Calculated properties

crystal  space group  system  theory  remark  result
C2H6N10O2  P-1  +2% biaxial strain in the (001) plane, other dimensions held  r2SCAN+D3(BJ)  doubtful: two programs disagree under rVV10  hole effective mass (harmonic mean over directions) 7.596 m₀
NaUO4  R-3m  -  DFT (LDA)  -  average DOS within approximately ±0.2 eV of the Fermi level 0.391 states/eV per atom
Co-Au-Sn compound CoAu3Sn4  P-3m1, No. 164  -  DFT-PBEsol  -  cell volume per atom 20.6 Å^3/atom
NiSi (nickel silicide)  Pmmn, No. 59  shear strain of +3.6% between the [010] and [100] directions  DFT-PBEsol  -  average DOS within approximately ±0.2 eV of the Fermi level 0.284 states/eV per atom; mean Fermi velocity ⟨v_F⟩ 5.757 10⁵ m/s; energy relative to the unstrained structure 5.968 meV atom⁻¹; shear component of the stress tensor 4.668 GPa
C9H8ClNO3  P-1, No. 2  at 3 GPa  rVV10  -  effective mass of electrons 2.26 m₀
Ge2S3Te  -  2D sheet, in-plane ε_xx = ε_yy = +0.8%  r2SCAN+rVV10  -  theoretical energy band gap 0.00 eV
La2NiAl4Ge2 (lanthanum nickel aluminum germanide)  I4/mmm, No. 139  -  DFT (r2SCAN)  -  cell volume per atom 20.1 Å^3/atom
Re-Co compound ReCo3  P63/mmc, No. 194  -  WC  -  net spin moment 0.08 μB per atom